Computed values

## Ta_5/SiO2(101) (α-cristobalite, 2.4 OSiMe3 nm⁻², 2.4 OH nm⁻²), minimum-energy configuration found, non-reacted with the surface
rev-vdW-DF2 results
remark: the same calculation in r2SCAN+rVV10 missed its lab check; an atom lies within the surface; may include a change of the surface itself; rests on an intact structure that is metastable against reacting with the surface; a cluster reacted with the surface in this method; the flat form isn't level
energy released per atom when isolated adatoms aggregate into the cluster (positive if exothermic): 4.45 eV
energy cost of splitting off one atom as an isolated adatom: 6.19 eV